[HSE06 on r²SCAN geometries] single Na impurity atom in low-density glassy SiO2, net charge +1, mean of the cells (remark: not checked against measurements; the glass is a bond-switching model): barrier to migrate 10 Å from its lowest site = 0.41 eV
[DD-PBE0 on r²SCAN geometries] rhodium interstitial in amorphous HfSiO4, net charge +1, mean of the cells (remark: not checked against measurements; a learned potential made the glass): barrier to migrate 10 Å from its lowest site = 1.19 eV
[HSE06 on r²SCAN geometries] additional K atom in porous low-k organosilicate (SiCOH) containing two CH3 groups for every three Si, net charge 0, mean of the cells (remark: not checked against measurements; the glass is a bond-switching model; charge or spin leaves the guest in some cells): barrier to migrate 10 Å from its lowest site = 0.32 eV
[DD-PBE0 on r²SCAN geometries] aluminum interstitial in amorphous Al3O3N, net charge +1, mean of the cells (remark: not checked against measurements; a learned potential made the glass; charge or spin leaves the guest in some cells; an electronic state is unsure; a lower path may be missing): barrier to migrate 10 Å from its lowest site = 3.04 eV
[r2SCAN] interstitial K atom in amorphous hydrogenated silicon nitride, a-SiN:H, containing 20 at.% H, net charge 0, mean of the cells (remark: not checked against measurements; the glass is a bond-switching model; charge or spin leaves the guest in some cells; a lower path may be missing; the guest binds to a flaw of the glass in some cells): barrier to migrate 10 Å from its lowest site = 2.20 eV
[HSE06 on r²SCAN geometries] isolated Ca atom dissolved in sp²-bonded a-BN, net charge 0, mean of the cells (remark: not checked against measurements; the glass is a bond-switching model; the guest binds to a flaw of the glass in some cells; a lower path may be missing): barrier to migrate 10 Å from its lowest site = 3.09 eV
[PBEsol on r²SCAN geometries] rhodium interstitial in amorphous SiO2, net charge +1, mean of the cells (remark: the same calculation in r2SCAN missed its lab check; a learned potential made the glass): barrier to migrate 10 Å from its lowest site = 0.72 eV
[DD-PBE0 on r²SCAN geometries] antimony interstitial in amorphous Si3N4, net charge 0, mean of the cells (remark: not checked against measurements; a learned potential made the glass; a saddle is unconfirmed; the guest binds to a flaw of the glass in some cells; a lower path may be missing): barrier to migrate 10 Å from its lowest site = 5.51 eV